Task: estimate the DFT (r2SCAN) result for Mg4HfRu6As6 [Im-3m].
Answer: enthalpy of formation -0.4 eV per atom

Task: estimate the DFT (r2SCAN) result for BaZr4Ru2Bi2 [P4/mmm].
Answer: enthalpy of formation -0.6 eV per atom

Q: What does hybrid DFT (HSE06) give for Al8V7SiO28 [P1, no. 1]?
A: The enthalpy of formation is -2.8 eV per atom.

Q: What does DFT (r2SCAN) give for CoCu49Ge6 [Pmm2, no. 25]?
A: The enthalpy of formation is 0.0 eV per atom.